Computed values

| crystal | system | functional | remark | result |
|---|---|---|---|---|
| reaction Ni(Cp)* + H* → Ni* + CpH* on Ni-terminated δ-Ni2Si(100) (axes b < a < c) | - | r²SCAN+rVV10//rev-vdW-DF2 | this method puts whole depositions too far uphill | reaction energy (each species adsorbed separately) 0.05 eV |
| gas-phase reaction Hf(CH3CH(CH3)O)4 + SiH3OH → Hf(CH3CH(CH3)O)3(OSiH3) + CH3CH(CH3)OH | second reactant: a molecular model of a lone silanol, in its smallest model; surface modeled: silica | r²SCAN-D4//ωB97X-D3(BJ) | not checked against measurements; the saddle lies below the separated products | activation enthalpy at 298 K (from separated reactants, singlet path) -47.5 kJ/mol |
| 2H-MoSe₂ | Mg incorporated on the Mo sublattice | DD-RSH-CAM | - | transition level above valence band (0/-1) 0.26 eV; transition level below conduction band (0/-1) 1.12 eV; transition level above valence band (-1/-2) 1.00 eV; transition level below conduction band (-1/-2) 0.38 eV |
| O vacancy near the interface between amorphous HfO₂ and monolayer WSe₂, HfO₂ on top | 4.2 Å into the amorphous HfO2 from interface 2, at a site bonded to 3 Hf, Fermi level at the VBM of monolayer WSe2, against O2 molecules | r²SCAN+rVV10 | one site in one model; not converged with the cell's size; not checked against measurements | formation energy (charge 0) 6.62 eV |
| amorphous indium-zinc oxide (1:3 In:Zn) | Zn atom (bonded to 4 O at 1.92 to 2.03 Å), defect-free, quenched sample 4 | r²SCAN with semicore states | such values missed their lab check; a learned potential made the glass | quadrupole coupling C_Q of ⁶⁷Zn -15.4 MHz |
| a single Al adatom on Pt(111) | - | transition-state theory on r²SCAN+rVV10 | this method missed its lab check on barriers; the program warned about an electronic state | rate per path of hopping in the easiest direction (25 °C) 1.8e+08 s⁻¹; rate per path of hopping in the easiest direction (100 °C) 1.4e+09 s⁻¹; rate per path of hopping in the easiest direction (250 °C) 1.4e+10 s⁻¹; rate per path of hopping in the easiest direction (400 °C) 5.3e+10 s⁻¹ |
| wurtzite-type AlN with indium substituted on 33.3% of the cation sites | (0001) film at -1% biaxial strain, one quasi-random Al32In16N48 cell, uniform polarization reversal through the layered hexagonal structure | PBEsol | the same calculation in r2SCAN+rVV10 missed its lab check; real films switch at far lower fields | intrinsic coercive field from the path's steepest slope (forward) 44.8 MV/cm; intrinsic coercive field from the path's steepest slope (backward) 45.0 MV/cm |
| amorphous InGaZnO₄ with a low mass density of 5.53 g cm⁻³ | O atom (bonded to 2 In, 1 Ga and 1 Zn; 3.30 Å from the defect) at an O vacancy (charge +2; the missing O was bonded to 2 In and 1 Ga; nearest metals In at 2.2 Å, Ga at 2.3 Å, In at 2.4 Å, In at 3.3 Å and Ga at 3.6 Å) | HSE06 on r²SCAN geometries | such values missed their lab check; a learned potential made the glass; the sign means little, as η is near 1 | quadrupole coupling C_Q of ¹⁷O -3.03 MHz |
| amorphous In-Ga-Zn oxide (In:Ga:Zn = 1:3:6) | O atom (bonded to 2 Ga and 1 Zn; 2.25 Å from the defect) at interstitial H (charge -1; as a hydroxyl; nearest metals Zn at 2.5 Å, Zn at 2.6 Å, In at 2.7 Å, Ga at 3.0 Å and Zn at 3.0 Å) | LAK on r²SCAN geometries | such values missed their lab check; a learned potential made the glass; it may ionize in a larger cell; metals trap two of the electrons, and in HSE06 such forms are almost never as stable as charge +1; includes a lasting rearrangement of the glass; the sign means little, as η is near 1 | quadrupole coupling C_Q of ¹⁷O -4.51 MHz |
| clean (110) surface of tungsten | reaction HfCl4 → HfCl3* + Cl* at a full inhibitor layer of dichlorodimethylsilane (bound by SiMe2Cl2 → SiC2H6* + 2 Cl*; 2.0 per nm²), 1.48 nm² cell | optB88-vdW//r²SCAN+rVV10 | not checked against measurements; from a constrained structure, not a true saddle; the inhibitors move aside, over an unknown barrier | transition-state energy (relative to the separated reactants) -0.85 eV; activation barrier (from the adsorbed state) 0.30 eV; shift of the transition-state energy by the inhibitor (inhibited less uninhibited surface, each at its best site) 1.60 eV |
| one Ti atom on free-standing monolayer h-BN with an isolated B vacancy, rim-substituted by 3 O atoms | - | r²SCAN+rVV10 | this method missed its lab check | binding energy (at its deepest site, against the free atom, positive if bound) 1.24 eV; energy relative to the free atom (at the transition state for passing through) 0.53 eV; energy relative to bulk Ti (at its deepest site) 3.64 eV; energy relative to bulk Ti (at the transition state for passing through) 5.40 eV; energy relative to an adatom on the pristine sheet (at its deepest site) -0.40 eV; energy relative to an adatom on the pristine sheet (at the transition state for passing through) 1.36 eV |
| AlN(0001) with 3/4 ML NH₂ and 1/4 ML NH₃ on the top-layer Al atoms | reaction N-H* + Ru(cymene)(chd) → N-Ru(chd)(cymene·H)* (Ru(cymene)(chd) = (1,3-cyclohexadiene)(p-cymene)ruthenium), 1.00 nm² cell, gas at 10 Pa | transition-state theory on optB88-vdW//r²SCAN+rVV10 | r2SCAN+rVV10 missed its lab check on sticking probabilities; a lower path may exist; crowded by its periodic images; the path runs on past a lower product; the polar slab has an unscreened field; the product can fall back, so it assumes a further step that takes 1 s; with estimated vibrations | log10 of the net rate per site in s⁻¹, ignoring competing reactions (150 °C) -28.1; log10 of the net rate per site in s⁻¹, ignoring competing reactions (250 °C) -25.7; log10 of the net rate per site in s⁻¹, ignoring competing reactions (350 °C) -24.0; log10 of the net rate per site in s⁻¹, ignoring competing reactions (450 °C) -22.8 |
| amorphous indium-gallium oxide (3:1 In:Ga) | O atom (bonded to 3 In and 1 Ga; 3.56 Å from the defect) at interstitial H (charge -1; as a hydroxyl; nearest metals In at 2.7 Å, In at 2.7 Å, In at 2.7 Å, In at 2.8 Å and In at 2.9 Å) | r2SCAN | such values missed their lab check; a learned potential made the glass; it may ionize in a larger cell; metals trap two of the electrons, and in HSE06 such forms are almost never as stable as charge +1 | quadrupole coupling C_Q of ¹⁷O 3.02 MHz; field-gradient asymmetry η 0.37 |
| clean (111) surface of Cu₂O | ligand transfer O* + SOCl2 → O-SOCl* + Cl*, which hands Cl to a top Cu atom (originally bonded to 1 O), 1.24 nm² cell | HSE06-D3(BJ)//r²SCAN+rVV10 | not checked against measurements; a higher saddle may lie on the way; a lower path may exist; the path was followed in a higher electronic state; the saddle covers only a later part of the step; the saddle covers only part of the step; the saddle may be that of another motion | reverse barrier 1.00 eV |
| polar orthorhombic (Pca21) Hf0.5Zr0.5O2 with Ce on 6.25% of the cation sites | (111) film at -1% biaxial strain, one quasi-random Hf15Zr15Ce2O64 cell, uniform polarization reversal with oxygen crossing the cation planes, through Pbcm | r²SCAN+rVV10 | not checked against measurements | switching barrier 141.5 meV per formula unit; energy of the reversed state relative to the start, with the dopants left in place 2.9 meV per formula unit; spontaneous polarization (half the charge switched along c) 67.3 μC/cm²; spontaneous polarization (normal to the film) 39.7 μC/cm² |
| the gas-phase dissociative electron attachment e⁻ + Ti(NMe2)(OH)2 → Ti(OH)2 + NMe2⁻ | - | CCSD(T)//ωB97X-D3(BJ) | not checked against measurements | thermochemical threshold energy at 0 K 3.24 eV |